Calculations on the aqueous cleavage of the Si-N bond of Si(NHSiH3)2F-NHSiH3 (a cluster model of silicon nitride) by water (helped by F⁻) (3 further explicit waters, etchant at 1 mol/L, associative path) with ωB97M-V/C-PCM//B3LYP-D4 (remark: this method missed its lab check; ωB97M-V's Si-N barriers are far below those from measured etch rates) yield a maximum Gibbs energy rise from the reactants or any minimum to a later transition state at 25 °C of 62.7 kJ/mol and a per-bond log10 TST rate (rate in s⁻¹) for 1 M etchant at T = 25 °C of 1.8.